{"compound": "amorphous In-Ga-Zn-O (In:Ga:Zn = 2:1:3)", "system": "O atom (neighbours Zn at 2.06 Å (which has 4 O), In at 2.20 Å (5 O), In at 2.24 Å (5 O), In at 2.53 Å (6 O), In at 2.54 Å (6 O); 2.89 Å from the defect) at an O vacancy holding one H (charge 0; as H on metal; the missing O was bonded to 2 In, 1 Ga and 1 Zn; nearest metals In at 1.7 Å, In at 1.8 Å, Ga at 2.5 Å, Zn at 2.6 Å and Zn at 3.2 Å)", "method": "LAK on r²SCAN geometries", "remark": "not checked against measurements; a learned potential made the glass; this form is never the stable one in HSE06", "isotropic component of the ¹⁷O hyperfine tensor [MHz]": -31.9, "smallest-magnitude principal component of the oxygen-17 hyperfine interaction [MHz]": -22.4, "¹⁷O hyperfine tensor eigenvalue of second-largest magnitude [MHz]": -22.5, "principal ¹⁷O hyperfine coupling constant of largest magnitude [MHz]": -50.8}
{"compound": "a-Ga-Zn-O (cation ratio Ga:Zn = 1:1)", "system": "O atom (neighbours Ga at 1.90 Å (which has 3 O), Zn at 1.98 Å (4 O), Zn at 2.08 Å (4 O), Zn at 2.09 Å (4 O); 3.1 Å from the defect) at an O vacancy (charge +1; the missing O was bonded to 2 Ga and 2 Zn; nearest metals Ga at 1.8 Å, Ga at 1.8 Å, Zn at 2.3 Å, Zn at 2.4 Å and Zn at 3.5 Å)", "method": "r2SCAN", "remark": "not checked against measurements; a learned potential made the glass; this form is never the stable one in HSE06", "isotropic component of the ¹⁷O hyperfine tensor [MHz]": -59.5, "smallest-magnitude principal component of the oxygen-17 hyperfine interaction [MHz]": -49.4, "¹⁷O hyperfine tensor eigenvalue of second-largest magnitude [MHz]": -49.7, "principal ¹⁷O hyperfine coupling constant of largest magnitude [MHz]": -79.3}